Calculated properties

r²SCAN with HSE06 band edges run on BaCO3 [Pmmn], interstitial O, in the growth that favours it most (remark: further charges may be stable) finished: defect formation energy E^f for a mid-gap Fermi level = 1.41 eV
r²SCAN+rVV10 run on Ca3PI3 [I4132], (3 1 0) facet, terminated by half a layer of I, with Ca beneath, from the bulk band edges finished: ionization potential = 5.18 eV
r2SCAN run on cubic Y2O3 [Ia-3], Ge on Y's site next to Hf on Y's site finished: lowest total energy found for defects 5.31 Å apart minus that of the nearest pair in the +2 charge state = 0.12 eV, lowest total energy found for defects 5.35 Å apart minus that of the nearest pair in the +2 charge state = 0.08 eV
r²SCAN+rVV10 with HSE06 band edges run on gamma-GaSe, As substituting for Se, 3a site (0, 0, 0.48), most favorable growth conditions for the defect finished: formation energy at the VBM for charge state 0 = 1.30 eV, formation energy at the VBM for charge state -1 = 1.36 eV
HSE06 run on rutile TiO2 [P42/mnm], Mg–Ga defect pair (Mg_Ti–Ga_Ti) (remark: sensitive to the host's soft mode; shallow levels aren't counted) finished: most negative thermodynamically stable charge state = -3 e
r²SCAN with HSE06 band edges run on CuZn3InS5 [P1] finished: Fermi-level limit for hole doping measured upward from the top of the valence band = 0.51 eV, n-type Fermi-level limit below the conduction band edge = 0.63 eV
HSE06 run on cubic Hf3N4, Ta substituting for Hf finished: donor level (0/+) above E_v = 1.95 eV, donor level (0/+) below E_c = 0.00 eV
r²SCAN with HSE06 band edges run on ZnSnAsP [I212121], Al on Zn's site, in the growth that favours it most finished: formation energy at the VBM for charge state +1 = -0.32 eV, formation energy at the VBM for charge state 0 = 0.81 eV
r²SCAN+rVV10 with HSE06 band edges run on antifluorite Na2Se, vanadium substituting for Na finished: 0–0 transition energy for electron capture starting from charge state +2 = 1.92 eV, Franck-Condon shift d_FC for capture of an electron by a center of charge +2 = 0.72 eV, average phonon energy for electron capture in charge state +2 = 15 meV, lower limit of the Huang-Rhys parameter for electron capture at q = +2 = 47.6, classical energy barrier to non-radiative electron capture by the defect in charge state +2 = 0.50 eV, peak emission energy E_em for electron capture at charge +2 (if radiative) = 1.20 eV
r²SCAN+U run on Na3CoO3 [P-1], (1 0 0) facet, Na-terminated, with Co beneath finished: calculated forbidden gap width at the crystal surface = 2.21 eV
HSE06 run on beta-Si3N4, Ge–C defect pair (Ge_Si–C_N) finished: donor level (0/+) above E_v = 1.20 eV, donor level (0/+) below E_c = 4.57 eV, acceptor level (-/0) above E_v = 2.05 eV, acceptor level (-/0) below E_c = 3.72 eV
r2SCAN run on La6Si7Br3 [Pmmn], (010) surface, ending in La over Br finished: surface energy γ = 0.89 J/m²
HSE06 run on K2TiF5 [Pnma], (0 0 1) facet, K-terminated, with 2 F, K and 2 F beneath, from the bulk band edges finished: electron affinity χ = 0.37 eV
r2SCAN run on SrGa2.5Al1.5O7 [C2/c], disordered solid solution finished: mixing enthalpy = 3.3 meV atom⁻¹, interaction parameter of mixing Ω_mix = 0.043 eV per shared site, mass per unit volume = 4.16 g/cm³, volume expansion relative to Vegard's rule = 0.0 %
r²SCAN with HSE06 band edges run on orthorhombic perovskite CaZrO3, Li substituting for Ca, in the growth regime where the defect forms most readily finished: defect formation energy E^f for a mid-gap Fermi level = 0.06 eV
HSE06 run on Ba2ZnBi2 [Ibam], (0 1 0) facet, Ba-terminated, with Bi beneath, from the bulk band edges finished: electron affinity χ = 2.47 eV
r²SCAN+U run on SrZnNiF6 [P-31c], (10-11) facet, terminated by F (out of SrF2), with Zn, F, F, F and Ni beneath, from the bulk band edges finished: ionization potential = 7.85 eV
HSE06 run on Tb3WO6(BO3) [P63], (10-10) facet, O-terminated, with O and O beneath, from the bulk band edges (remark: 4f levels left out) finished: ionization potential = 8.19 eV
DD-RSH-CAM run on K3NbSe4 [Pnma], W substituting for Nb finished: donor level (0/+) above E_v = 1.98 eV, donor level (0/+) below E_c = 1.61 eV, acceptor level (-/0) above E_v = 2.90 eV, acceptor level (-/0) below E_c = 0.69 eV
r²SCAN+U run on MnFe3O5 [Cmcm], (1 3 2) facet, terminated by O (out of FeO), with Fe (out of FeO) and O beneath, from the bulk band edges finished: ionization potential = 4.55 eV
r2SCAN run on BeSSe (24.6% Se) [F-43m], disordered solid solution finished: cell volume per atom = 15.1 Å³/atom
r2SCAN run on Li2NbF6 [P-31m], (10-10) facet, LiF2-terminated, with NbF2 beneath, from the bulk band edges finished: ionization potential = 3.90 eV
r2SCAN run on Mg5Al7O16 [P2/m], (1 0 0) facet, terminated by half a layer of O, with Mg2Al2O4, 2 O, 2 Al, 2 O, Mg2Al2O4, 2 O and MgAl beneath finished: electron work function = 6.37 eV
HSE06 run on CaIn2HfO6 [R3], (10-14) facet, O-terminated, with O and O beneath, from the bulk band edges finished: ionization potential = 8.03 eV
r²SCAN with HSE06 band edges run on SrIn2O4 [Pnma], interstitial In (remark: further charges may be stable) finished: transition level (+/3+) above E_v = 2.68 eV, transition level (+/3+) below E_c = 0.78 eV
r²SCAN with HSE06 band edges run on BiMg2O2(PO4) [Pnma], Bi on Mg's site, site 4c at 0.41 0.25 0.8, in the growth that favours it most (remark: further charges may be stable) finished: formation energy at the VBM for charge state +1 = -1.77 eV, formation energy at the VBM for charge state 0 = 2.37 eV, formation energy at the VBM for charge state -1 = 6.50 eV, formation energy at the VBM for charge state -2 = 11.61 eV, formation energy at the VBM for charge state -3 = 16.76 eV
r2SCAN run on orthorhombic MnCoGe, dilute B substituting for Ge (remark: with a chemical potential of 0.0 eV for the replaced atom) finished: solution energy relative to the elemental solute = 0.37 eV
r²SCAN+rVV10 run on vacancy-ordered double perovskite Rb2PdCl6, (3 3 1) facet, terminated by 2 Cl, with RbCl beneath finished: Δz of surface Cl (positive away from the slab center) = -0.04 Å
r²SCAN with HSE06 band edges run on Ag2SiSe3 [P21/c], Al substituting for Si, in the growth regime where the defect forms most readily finished: defect formation energy E^f for a mid-gap Fermi level = 0.13 eV
r2SCAN run on Ca5Ga2N4 [Cmce], (001) surface, ending in half a plane of Ca over CaN finished: surface energy γ = 0.99 J/m²
r2SCAN run on La5Ti2O12 [C2/m], (1 1 -2) facet, O-terminated, with O beneath finished: electron work function = 5.80 eV
r²SCAN+U run on MnGa2F6 [C2/c], (1 1 -1) facet, terminated by F (out of GaF4), with Ga, GaF3 (out of GaF4) and F beneath, from the bulk band edges finished: electron affinity χ = 3.04 eV